First-principles data

Calculations on wurtzite lithium bromide (space group P63mc, hexagonal) with Kwant, on bands from HSE06 with spin-orbit coupling (remark: or more) yield a zero-bias tunneling resistance of 5 log₁₀ of Ω cm². With Kwant, on bands from HSE06 with spin-orbit coupling, we obtain for chalcopyrite zinc germanium phosphide (space group I-42d, tetragonal) (remark: or more, for an indirect gap, without phonons) a zero-bias tunneling resistance of 5 log₁₀ of Ω cm². With Kwant, on bands from HSE06 with spin-orbit coupling, we obtain for rhombohedral Al1 P1 Si1 (space group R3m, rhombohedral) (plane: (1 0 1), donors: 5, acceptors: 5, bias: 2, permittivity: 27.4) (remark: or more, for an indirect gap, without phonons, with a chosen permittivity of 27.4) a zero-bias tunneling resistance of 5 log₁₀ of Ω cm². Calculations on orthorhombic N3 P1 Zn2 (space group Cmc21, orthorhombic) with Kwant, on bands from HSE06 with spin-orbit coupling (remark: or more, for an indirect gap, without phonons) yield a zero-bias tunneling resistance of 5 log₁₀ of Ω cm². With Kwant, on bands from HSE06 with spin-orbit coupling, we obtain for tetragonal ordered MgSe0.5S0.5 (space group P-4m2, tetragonal) (remark: or more) a zero-bias tunneling resistance of 5 log₁₀ of Ω cm². With Kwant, on bands from HSE06 with spin-orbit coupling, we obtain for orthorhombic Mg2 O1 S1 (space group Pmmn, orthorhombic) (remark: or more) a zero-bias tunneling resistance of 5 log₁₀ of Ω cm².